First-principles data

Calculations on tetragonal Sn in P43212 with DFT (PBEsol) yield a ΔE vs. the cubic diamond phase of 27.46 meV/atom.
Calculations on Si-III with DFT (r2SCAN) (remark: doubtful: it includes the strain energy of another functional's geometry) yield a ΔE vs. the cubic diamond phase of 186.2 meV/atom.
Calculations on rhombohedral C in R-3m (started as R-3m (form 2)) with optB88-vdW yield a ΔE vs. the cubic diamond phase of 36.80 meV/atom.